Computed values

| Compound | Space group | Method | Bulk modulus B0 [GPa] |
|---|---|---|---|
| InZnMg | F-43m | HSE06 hybrid DFT | 47 |
| InHg2AgSe3S | Cm | PET-OMat-S+D3(BJ) (machine-learned potential) | 47 |
| ZnAuLu2 | Pm | MACE-MPA-0 (machine-learned potential) | 70 |
| Al3CuNiCo | P3m1 | SevenNet-0 (machine-learned potential) | 152 |